DFT results

According to r2SCAN+rVV10, a rearranged form of fluorinated α-Al2O3(1-102), with terminal F and bridging F, after adsorbing 1.6 HF per nm² (simulation cell with a 1.22 nm² cross-section parallel to the surface) (remark: a rebuilt layer, which a real surface needn't reach; from a provisional projection) has a mean ICOHP of the intact back bonds to Al before the modification (surface O bonded to 1 H of the added atoms) of -6.64 eV and a mean ICOHP of the intact back bonds to Al after the modification (surface O bonded to 1 H of the added atoms) of -5.95 eV.